Computed values

amorphous InGaZnO4 quenched at 270 K/ps, O atom (bonded to 1 In, 1 Ga and 1 Zn; 3.10 Å from the defect) at interstitial H (charge +1; as a hydroxyl; nearest metals Zn at 2.5 Å, Zn at 2.5 Å, In at 2.7 Å, Ga at 3.0 Å and Ga at 3.0 Å) by HSE06 on r2SCAN geometries (remark: such values missed their lab check; a learned potential made the glass) => ¹⁷O quadrupole coupling constant (C_Q) 6.37 MHz